Calculated properties

Within DFT-PBEsol, hexagonal IrCo₃ in P-6m2 is found to have a net magnetization of 1.22 μB/atom.

a cubic VNiP(110) slab in F-43m (9.5 Å film) was studied in DFT-PBE, where its net magnetization equals 0.51 μB/atom.

an orthorhombic MnFeGaBi(100) slab in Pmn2₁ (6.2 Å film) was studied in DFT-PBE, where its net magnetization equals 1.34 μB/atom.

CdFeCoSb2P6O24 in R3 was studied in DFT-PBE (remark: doubtful), where its net magnetization equals 0.26 μB/atom.